{"compound": "GeZrO₄", "space_group": "P-4m2, tetragonal", "method": "SevenNet-0 (machine-learned potential)", "energy of formation [eV/atom]": -2.25}
{"compound": "Na₆SbAsO₈", "space_group": "P23, cubic", "method": "GGA-PBEsol", "energy of formation [eV/atom]": -1.59}
{"compound": "In2Al2NAs3", "space_group": "R3m", "method": "PET-OMAD-S (machine-learned potential)", "energy of formation [eV/atom]": -0.18}
{"compound": "ScGa2In3N6", "space_group": "Cm", "method": "GGA-PBEsol", "energy of formation [eV/atom]": -0.44}
{"compound": "hafnium tungsten titanium silicide (HfWTi₂Si₄)", "space_group": "Pm, monoclinic", "method": "SevenNet-l3i5 (machine-learned potential)", "energy of formation [eV/atom]": -0.63}
{"compound": "PbSb₂P₂I₂", "space_group": "R3m, rhombohedral", "method": "LAK", "remark": "doubtful: it includes the strain energy of another functional's geometry", "energy of formation [eV/atom]": 0.15}
{"compound": "La2CoNiO6", "space_group": "R-3", "method": "PBE+U", "energy of formation [eV/atom]": -2.59}
{"compound": "scandium gallium nitride (ScGaN₂)", "space_group": "P4/mmm, tetragonal", "method": "GGA-PBE", "energy of formation [eV/atom]": -0.87}
{"compound": "strontium hafnium zirconium oxide (Sr₂HfZrO₆)", "space_group": "Pmm2, orthorhombic", "method": "r2SCAN meta-GGA", "energy of formation [eV/atom]": -3.66}
{"compound": "GeSi₄C", "space_group": "Imm2, orthorhombic", "method": "GGA-PBE", "remark": "doubtful: it includes the strain energy of another functional's geometry", "energy of formation [eV/atom]": 0.28}
{"compound": "yttrium platinum cadmium phosphide (YPt₂CdP)", "space_group": "P4/nmm, tetragonal", "method": "PET-MAD-S 1.6 (machine-learned potential)", "remark": "doubtful: it relaxed to a cell whose proportions differ from the given one's by over 8%", "energy of formation [eV/atom]": -0.72}
{"compound": "zirconium hafnium sulfide (ZrHfS₄)", "space_group": "P-4m2, tetragonal", "method": "GGA-PBEsol", "energy of formation [eV/atom]": -1.39}
{"compound": "Zr3Si3N8", "space_group": "R3", "method": "GGA-PBEsol", "energy of formation [eV/atom]": -1.20}
{"compound": "InAlPSb", "space_group": "P3m1, trigonal", "method": "PBE+D3(BJ)", "energy of formation [eV/atom]": -0.17}
{"compound": "KNa2Co2O4", "space_group": "Fdd2", "method": "PBE+U", "energy of formation [eV/atom]": -1.49}
{"compound": "sodium molybdenum selenide (NaMoSe₃)", "space_group": "Pm-3m, cubic", "method": "DFT-LDA", "energy of formation [eV/atom]": -0.25}
{"compound": "Hg₅SSe₂Te₂", "space_group": "Imm2, orthorhombic", "method": "GGA-PBEsol", "energy of formation [eV/atom]": -0.16}
{"compound": "ScBi₂SbTe₆", "space_group": "R3m, rhombohedral", "method": "PET-OMAD-S+D3(BJ) (machine-learned potential)", "energy of formation [eV/atom]": -0.42}
{"compound": "Al₂SeS", "space_group": "P-6m2, hexagonal", "method": "vdW-DF", "energy of formation [eV/atom]": -1.01}
{"compound": "titanium tin sulfide (TiSnS₄)", "space_group": "I-4m2, tetragonal", "method": "r2SCAN meta-GGA", "remark": "doubtful: it includes the strain energy of another functional's geometry", "energy of formation [eV/atom]": -0.81}
{"compound": "ZrSi5Ge6", "space_group": "P3m1", "method": "PET-MAD-S 1.6 (machine-learned potential)", "energy of formation [eV/atom]": 0.10}
{"compound": "intermetallic ScMnNiGa₂", "space_group": "P4/nmm, tetragonal", "method": "GGA-PBE", "energy of formation [eV/atom]": -0.36}
{"compound": "YInAs₄Al₂N₈", "space_group": "Cm, monoclinic", "method": "PW91", "remark": "doubtful: it includes the strain energy of another functional's geometry", "energy of formation [eV/atom]": -0.09}
{"compound": "calcium scandium niobium oxide (Ca₂ScNbO₆)", "space_group": "P4/mmm, tetragonal", "method": "WC", "remark": "doubtful: it includes the strain energy of another functional's geometry", "energy of formation [eV/atom]": -3.07}